Computed values

Crystal, Space group, Case, Functional, Magnetic moment per atom [Bohr magnetons per atom]
Ti6Nb3Fe2Co, #65, -, r²SCAN, 0.12
GdNbO4, C2/c, "(110) surface, 4.8 Å film", HSE, 1.17
VSn2TaTe8, #10, -, r²SCAN+D3(BJ), 0.12
Mn2SnS6, #12, "2D sheet, thickness 1 layer", rVV10, 0.67